Within r2SCAN meta-GGA, cubic SrTiO3 (Pm-3m) doped with La on 12.5% of the Sr sites (2.1×10²¹ cm⁻³) (periodic array of neutral dopants, at the undoped r2SCAN lattice, no spin-orbit coupling) (remark: not checked against measurements; forms that distort the whole host were lower) is found to have a mean energy of the La f level in the conduction band (above the valence band edge) of 4.96 eV, a bottom of the La f level in the conduction band (above the valence band edge) of 4.59 eV, a top of the La f level in the conduction band (above the valence band edge) of 5.09 eV, a filling of the La f level in the conduction band of 0.0 % and a share on La of the La f level in the conduction band of 78 %.